Calculated properties

r2SCAN gives antifluorite Mg₂C a ΔEf of 0.16 eV/atom.